Calculated properties

Calculations on a bilayer of α-In2Se3-type In2S3 (fourfold side up) on α-In2Se3-type In2S3 (fourfold side down) midway between AbBcA BaCcB and AbBcA CbAaC stacking (anion sites in capitals, lowest plane first, at a biaxial strain of -4%) with HSE06-D3(BJ) on r2SCAN+rVV10 geometries (remark: not checked against measurements; a layer's own planes slip at some shifts, so it may keep its form only by symmetry; sensitive to the layer spacing, which this method didn't relax) yield a total energy relative to the AbBcA BaCcB stacking of 24.18 meV per unit cell.